When the tetragonal Ac2MgO4 (100) surface in No. 139 (film thickness 9.8 Å) is calculated with r²SCAN, the computed minimum vertical band gap is 2.447 eV.